Computed values

| crystal | system | functional | result |
|---|---|---|---|
| first intermediate in W–O bond rupture by aqueous HF2⁻ attack on a WO2(OH)–OWO2OH cluster representing WO3 | 3 further explicit waters, etchant at 1 mol/L, a path on which the metal first binds the new group; at this point: with the bond whole and a new group other than water on the metal | ωB97M-V/SMD//B3LYP-D4 | Wiberg bond index of the W–O bond to the leaving group 0.73; IAO-derived charge of the tungsten center 2.16 e; IAO atomic charge on the departing O atom -0.83 e; W-F WBO (newly formed bond) 0.56 |
| the second transition state in the aqueous cleavage of the W-O bond of WO2(OH)-OWO2OH (a cluster model of WO3) by HF2⁻ | 3 further explicit waters, etchant at 1 mol/L, a path on which the metal first binds the new group; at this point: W-F forms and H transfer | ωB97M-V/SMD//B3LYP-D4 | Wiberg bond index of the W–O bond to the leaving group 0.78; IAO-derived charge of the tungsten center 2.14 e; IAO atomic charge on the departing O atom -0.83 e |
| second transition state in the aqueous cleavage of the W-O bond of WO2(OH)-OWO2OH (a cluster model of WO3) by two HF | 3 further explicit waters, etchant at 1 mol/L, its parts already together, a path on which the metal first binds the new group; at this point: 3 H transfers | ωB97M-V/SMD//B3LYP-D4 | Wiberg bond index of the W–O bond to the leaving group 0.28; IAO-derived charge of the tungsten center 2.10 e; IAO atomic charge on the departing O atom -0.84 e |
| transition state in the aqueous cleavage of the W-O bond of WO2(OH)-OWO2OH (a cluster model of WO3) by OH⁻ | 1 further explicit water, etchant at 1 mol/L, hydrolysis; at this point: W-O breaks | ωB97M-V/SMD//B3LYP-D4 | Wiberg bond index of the W–O bond to the leaving group 0.06; IAO-derived charge of the tungsten center 2.13 e; IAO atomic charge on the departing O atom -0.84 e |